Simulation summary

Task: estimate the HSE result for the V_O-Nb_Hf associate in baddeleyite-type HfO2 (charge -3, spin 1, on the O site with 3 Hf at a mean 2.08 Å, about C1 symmetry, nucleus: O with 3 Hf at 2.04 to 2.24 Å and 1 Nb at 2.23 Å, 2.23 Å from the atom with the most spin) (remark: the ground state is unsure).
Answer: isotropic hyperfine interaction with the oxygen-17 nucleus -0.28 MHz, anisotropic ¹⁷O hyperfine coupling constant b (A∥ = a + 2b) -2.50 MHz, e²qQ/h for ¹⁷O -1.29 MHz, ηQ 0.32, Voronoi spin population of the atom 0.078 electrons and p-orbital spin population in the atom's PAW sphere 0.016 electrons